Calculated properties

Task: estimate the r2SCAN+rVV10 result for B3AsP2 in P3m1, trigonal.
Answer: density 3.82 g/cm³, energy above competing phases 37 meV/atom and cohesive energy 5.18 eV/atom

Q: What does r2SCAN, without spin-orbit coupling, over all directions give for Mg2HgCdS4 in I-42m, tetragonal?
A: The electron effective mass is 0.23 electron masses.

Q: What does DFT-HSE06 give for Ti2GeO6 in Pbcn?
A: The calculated least direct gap is 4.21 eV and the calculated band gap with spin-orbit coupling is 4.03 eV.

Task: estimate the DFT-r2SCAN result for Pr3Ta3N8 in P2_1/c, monoclinic.
Answer: bulk modulus 203 GPa

Q: What does DFT-r2SCAN give for BaScGe in I4/mmm, tetragonal?
A: The density is 4.63 g/cm³, the cohesive energy is 3.98 eV/atom and the states at Fermi level is 0.227 per eV per atom.

Q: What does DFT-r2SCAN give for the Ti2Co3Ni3(112) surface in Pmmm, orthorhombic?
A: The surface energy is 2.49 J/m².

Q: What does DFT-HSE06 give for Ca4(CN2)N2 in P2/m, monoclinic?
A: The calculated band gap is 2.61 eV.

Task: estimate the r2SCAN+rVV10 result for HgOS in Ama2, orthorhombic.
Answer: formation energy -0.76 eV per atom